{"compound": "Cu3Si", "space_group": "Pmm2", "method": "r2SCAN", "C44 [GPa]": 57.4, "C55 [GPa]": 55.8, "C66 [GPa]": 69.9}
{"compound": "FePd3", "space_group": "Imm2", "method": "r2SCAN", "C44 [GPa]": 22.7, "C55 [GPa]": 64.1, "C66 [GPa]": 61.7}
{"compound": "TaVSi2As2", "space_group": "P4mm", "method": "r2SCAN", "C11 [GPa]": 310, "C12 [GPa]": 92.8, "C13 [GPa]": 79.0, "C33 [GPa]": 338, "C44 [GPa]": 95.3, "C66 [GPa]": 151}
{"compound": "TiMn2Ga4", "space_group": "I4/mmm", "method": "r2SCAN", "C11 [GPa]": 201, "C12 [GPa]": 78.6, "C13 [GPa]": 29.6, "C33 [GPa]": 166, "C44 [GPa]": 48.0, "C66 [GPa]": 98.3}
{"compound": "Y2Au3Zn4Ga", "space_group": "P-4m2", "method": "r2SCAN", "C11 [GPa]": 105, "C12 [GPa]": 93.0, "C13 [GPa]": 97.3, "C33 [GPa]": 137, "C44 [GPa]": 34.1, "C66 [GPa]": 35.1}
{"compound": "Ca6Zn2N", "space_group": "Fm-3m", "method": "r2SCAN", "C11 [GPa]": 43.3, "C12 [GPa]": 26.5, "C44 [GPa]": 27.4}
{"compound": "Sr3YZn4", "space_group": "P4/mmm", "method": "r2SCAN", "C11 [GPa]": 58.3, "C12 [GPa]": 24.0, "C13 [GPa]": 20.4, "C33 [GPa]": 63.6, "C44 [GPa]": 24.2, "C66 [GPa]": 29.4}
{"compound": "MgSnTe2", "space_group": "R-3m", "method": "r2SCAN+rVV10", "C11 [GPa]": 82.3, "C12 [GPa]": 29.0, "C13 [GPa]": 35.2, "C33 [GPa]": 75.1, "C44 [GPa]": 33.3, "C14 [GPa]": 9.2}
{"compound": "NbMn4Sn", "space_group": "F-43m", "method": "r2SCAN", "C11 [GPa]": 160, "C12 [GPa]": 52.1, "C44 [GPa]": 71.5}
{"compound": "C35H24N2O14Rh2", "space_group": "P-1", "method": "r2SCAN+rVV10", "C44 [GPa]": 4.4, "C55 [GPa]": 4.0, "C66 [GPa]": 5.4, "C14 [GPa]": -1.3, "C15 [GPa]": -0.2, "C16 [GPa]": -0.9}
{"compound": "Y6AgAl2", "space_group": "Immm", "method": "r2SCAN", "C11 [GPa]": 95.4, "C12 [GPa]": 34.7, "C13 [GPa]": 33.2, "C22 [GPa]": 91.5, "C23 [GPa]": 36.2, "C33 [GPa]": 75.1}
{"compound": "TiAu2", "space_group": "I4/mmm", "method": "r2SCAN", "remark": "elastically unstable", "C11 [GPa]": 167, "C12 [GPa]": 189, "C13 [GPa]": 121, "C33 [GPa]": 273, "C44 [GPa]": 76.3, "C66 [GPa]": 117}
{"compound": "Sr2CaBN3", "space_group": "P4/mmm", "method": "r2SCAN", "C11 [GPa]": 152, "C12 [GPa]": 37.4, "C13 [GPa]": 50.9, "C33 [GPa]": 106, "C44 [GPa]": 11.6, "C66 [GPa]": 54.7}
{"compound": "SrAg2SiSe3S", "space_group": "P1", "method": "r2SCAN+rVV10", "C24 [GPa]": -3.6, "C25 [GPa]": 2.2, "C26 [GPa]": 7.6, "C34 [GPa]": -2.6, "C35 [GPa]": -2.5, "C36 [GPa]": 7.1}
{"compound": "C9H8Cl3NO2", "space_group": "P-1", "method": "r2SCAN+rVV10", "C45 [GPa]": 4.0, "C46 [GPa]": -0.5, "C56 [GPa]": -1.6}
{"compound": "TaP2Se6", "space_group": "R3", "method": "r2SCAN+rVV10", "C11 [GPa]": 64.0, "C12 [GPa]": 11.4, "C13 [GPa]": 2.8, "C33 [GPa]": 31.1, "C44 [GPa]": 10.3, "C14 [GPa]": 0.3}